- LiCo2S4 (Fd-3m): r²SCAN magnetization M 0.0 Bohr magnetons per atom
- tetragonal Al2BeSiN4 (I-42m, No. 121): r2SCAN+rVV10 magnetization M 0.0 Bohr magnetons per atom
- CeB2C (R-3m): r²SCAN magnetization M 0.0 Bohr magnetons per atom
- orthorhombic Mo3Nb4Ti (Pmmm, No. 47): r²SCAN magnetization M 0.0 Bohr magnetons per atom
- monoclinic CaAsS3 (P2_1/c, No. 14): r2SCAN+rVV10 magnetization M 0.0 Bohr magnetons per atom
- orthorhombic GaSc4Te (Pnma, No. 62): r2SCAN+rVV10 (remark: the magnetic order is undecided) magnetization M 0.1 Bohr magnetons per atom
- Ba4Cu (Cmce): r²SCAN magnetization M 0.1 Bohr magnetons per atom
- monoclinic RbCu2(SO4)2(OH)·H2O (Cm, No. 8): r²SCAN magnetization M 0.0 Bohr magnetons per atom
- MgAu2In2 (Pmmn): r²SCAN magnetization M 0.0 Bohr magnetons per atom
- wallisite (CuPbTlAs2S5): r2SCAN+rVV10 magnetization M 0.0 Bohr magnetons per atom
- tetragonal YGa7B8F32 (I-42m, No. 121): r²SCAN magnetization M 0.0 Bohr magnetons per atom
- Ti3Zn2O (P4132): GGA-PBEsol magnetization M 0.0 Bohr magnetons per atom
- monoclinic GeSi2O6 (C2, No. 5): PBE0 magnetization M 0.0 Bohr magnetons per atom
- monoclinic CoTeO4 (P2_1/c, No. 14): r²SCAN magnetization M 0.0 Bohr magnetons per atom
- Ag2Cd3Cl8 (R-3m): r2SCAN+rVV10 magnetization M 0.0 Bohr magnetons per atom
- triclinic ScNi4Bi3O12 (P1, No. 1): r2SCAN+U+rVV10 magnetization M 0.0 Bohr magnetons per atom
- orthorhombic Al3PtTi2 (Cmmm, No. 65): r²SCAN magnetization M 0.0 Bohr magnetons per atom
- hexagonal AgMgTb (P-62m, No. 189): r²SCAN (remark: 4f moments left out) magnetization M 0.0 Bohr magnetons per atom
- tetragonal Au5MgCa (I-4m2, No. 119): r²SCAN magnetization M 0.0 Bohr magnetons per atom
- monoclinic NbYO4: HSE magnetization M 0.0 Bohr magnetons per atom
- monoclinic Al2In4Sr3 (Cm, No. 8): r²SCAN magnetization M 0.0 Bohr magnetons per atom
- orthorhombic CrO (Pmmn, No. 59): r2SCAN+U magnetization M 0.0 Bohr magnetons per atom
- MnNb3S6 (P6322): r²SCAN magnetization M 0.4 Bohr magnetons per atom
- triclinic CrTa8Zr7C16 (P-1, No. 2): GGA-PBEsol magnetization M 0.0 Bohr magnetons per atom
- orthorhombic RuTi7O16 (Immm, No. 71): r2SCANh magnetization M 0.0 Bohr magnetons per atom
- orthorhombic HfSr2S4 (Pbca, No. 61): r2SCAN+rVV10 magnetization M 0.0 Bohr magnetons per atom
- orthorhombic Ag2GeSeS2 (Cmc2_1, No. 36): GGA-PBEsol magnetization M 0.0 Bohr magnetons per atom
- triclinic Zr7TiP16O56 (P-1, No. 2): PBE0 magnetization M 0.0 Bohr magnetons per atom
- orthorhombic Zn2IrCa3 (Pnma, No. 62): r²SCAN magnetization M 0.0 Bohr magnetons per atom
- Al2CTe (I-42d): r2SCANh magnetization M 0.0 Bohr magnetons per atom
- V32N3 (P2/m): r²SCAN magnetization M 0.0 Bohr magnetons per atom
- rhombohedral BiAsTeSe2 (R3m, No. 160): optB86b-vdW magnetization M 0.0 Bohr magnetons per atom